Computed values

## Ba3ZnP2O (space group P4/mmm), at 1.5 GPa
DFT-r2SCAN results
hole eff. mass (directional harmonic avg.): 0.364 mₑ

## lanthanum oxybromide (space group P4/nmm, No. 129), using the YOBr cell parameters
TASK results
hole eff. mass (directional harmonic avg.): 0.896 mₑ

## Cd5HgS3Te3 (space group Cm)
DFT-PBEsol results
remark: doubtful: the gap is so narrow that the bands may be inverted
hole eff. mass (directional harmonic avg.): 0.095 mₑ

## NaCl3 (space group R-3m)
DFT-r2SCAN results
remark: doubtful
hole eff. mass (directional harmonic avg.): 2.292 mₑ

## Cu2 In1 Na1 Se4 Ti1 (space group P4̄2m, No. 111)
DFT-PBEsol results
remark: doubtful
hole eff. mass (directional harmonic avg.): 0.781 mₑ

## barium tetratitanate (space group Pmmn, No. 59)
DFT-r2SCAN results
remark: doubtful
hole eff. mass (directional harmonic avg.): 2.727 mₑ

## Al4 As4 Ga1 Sb1 (space group Imm2, No. 44), (001)-plane biaxial strain: -0.75%
DFT-PBEsol results
hole eff. mass (directional harmonic avg.): 0.209 mₑ
E_strained − E_unstrained: 0.905 meV/atom
mean in-plane normal stress in the tension-positive convention: -0.783 GPa

## wurtzite ZnO (space group P63mc), -1.2% biaxial strain in the (10-10) plane
SCAN+rVV10 results
hole eff. mass (directional harmonic avg.): 0.575 mₑ
E_strained − E_unstrained: 2.480 meV/atom
mean in-plane normal stress in the tension-positive convention: -2.381 GPa
expt.: unstrained ZnO (P63mc): hole mass = 0.59 m_e (overall value)

## scheelite-type calcium molybdate (space group I4₁/a, No. 88)
WC results
remark: doubtful
hole eff. mass (directional harmonic avg.): 2.067 mₑ

## Ca3SbBrCl2 (space group P4/mmm)
revTPSS results
hole eff. mass (directional harmonic avg.): 0.373 mₑ

## GeSi13 (space group Cm), at 1.5 GPa
DFT-r2SCAN results
hole eff. mass (directional harmonic avg.): 0.215 mₑ

## Sc2BiSbS6 (space group Cm)
DFT (LDA) results
hole eff. mass (directional harmonic avg.): 0.763 mₑ

## C₁₃H₁₀N₄O₅ (space group C2, No. 5)
DFT (LDA) results
remark: doubtful
hole eff. mass (directional harmonic avg.): 3.507 mₑ

## Sr3Al2O6 (space group I4/mmm), +2.4% biaxial strain in the (100) plane, other dimensions held
DFT-PBEsol results
hole eff. mass (directional harmonic avg.): 1.081 mₑ
E_strained − E_unstrained: 11.86 meV/atom
mean in-plane normal stress in the tension-positive convention: 5.926 GPa

## C₈H₆S₂ (space group P2₁/c, No. 14)
r2SCAN+D4 results
remark: doubtful
hole eff. mass (directional harmonic avg.): 4.162 mₑ

## C₁₂H₁₄Cl₂N₂O₈ (space group P1̄, No. 2)
DFT (LDA) results
remark: doubtful
hole eff. mass (directional harmonic avg.): 5.787 mₑ

## C₆H₇FO₃ (space group P1, No. 1), under an applied pressure of 1 GPa
HSE06+D3 results
remark: doubtful
hole eff. mass (directional harmonic avg.): 6.899 mₑ

## In1 Na4 Sc1 Te8 Y2 (space group C2/m, No. 12)
DFT-HSE06 results
remark: doubtful: the gap is so narrow that the bands may be inverted
hole eff. mass (directional harmonic avg.): 0.249 mₑ

## F1 H6 N1 Si1 (space group R3m, No. 160)
rev-vdW-DF2 results
remark: doubtful
hole eff. mass (directional harmonic avg.): 7.002 mₑ

## Au1 Ca1 La1 S1 Se2 (space group Cmcm, No. 63), under an applied pressure of 4 GPa
DFT-PBEsol results
hole eff. mass (directional harmonic avg.): 0.502 mₑ

## Ca1 N6 (space group Fddd, No. 70)
DFT-PBEsol results
remark: doubtful
hole eff. mass (directional harmonic avg.): 5.596 mₑ

## Sr3Al3Si2SbO14 (space group P321)
mBJ results
remark: doubtful
hole eff. mass (directional harmonic avg.): 6.628 mₑ

## Sn5Ge3O8 (space group P4mm)
r2SCAN+rVV10 results
hole eff. mass (directional harmonic avg.): 2.796 mₑ

## CH₇N₇O₄ (space group Pc, No. 7), (001)-plane biaxial strain: -3%
r2SCAN+D3(BJ) results
remark: doubtful
hole eff. mass (directional harmonic avg.): 3.923 mₑ

## HfZrTi2O8 (space group Cm)
DFT-PBEsol results
hole eff. mass (directional harmonic avg.): 1.723 mₑ

## H6 Mg1 Sn1 (space group P312, No. 149)
DFT-r2SCAN results
hole eff. mass (directional harmonic avg.): 0.881 mₑ
Voigt–Reuss–Hill shear modulus: 27.08 GPa
E_VRH: 64.60 GPa
C11: 61.94 GPa
C12: 18.76 GPa

## K2 La1 N4 Re1 (space group I4̄, No. 82)
DFT-PBEsol results
hole eff. mass (directional harmonic avg.): 2.528 mₑ

## Ag3 C6 Cd1 K1 N6 (space group P312, No. 149), (0001)-plane biaxial strain: +1%
mBJ results
hole eff. mass (directional harmonic avg.): 1.353 mₑ

## Be2Zn3Te5 (space group R3m)
r2SCAN+D4 results
hole eff. mass (directional harmonic avg.): 0.289 mₑ

## Hf1 Mo2 O10 Ti1 (space group P1̄, No. 2), ε_[001] = +2.4%, uniaxial
r2SCAN+rVV10 results
remark: doubtful
hole eff. mass (directional harmonic avg.): 8.263 mₑ

## Cu1 Li1 Mg1 S1 Sn1 Te3 (space group P1, No. 1)
LMBJ results
remark: doubtful
hole eff. mass (directional harmonic avg.): 0.634 mₑ

## Ca2 Cd1 I2 O2 (space group C2/m, No. 12)
DFT-PBEsol results
hole eff. mass (directional harmonic avg.): 0.591 mₑ
median optical transition energy: 6.135 eV